Calculated properties

compound  space group  functional  result
WNi2RhPt2  Pmc21  r²SCAN  mean Bader basin volume (W) 13.0 Å³; mean Bader basin volume (Ni) 10.6 Å³; mean Bader basin volume (Rh) 14.5 Å³; mean Bader basin volume (Pt) 16.3 Å³
trigonal BaBiO$_{6}$Pu  #163  r2SCAN+U  mean Bader basin volume (Ba) 26.6 Å³; mean Bader basin volume (Bi) 19.2 Å³; mean Bader basin volume (Pu) 13.3 Å³; mean Bader basin volume (O) 17.4 Å³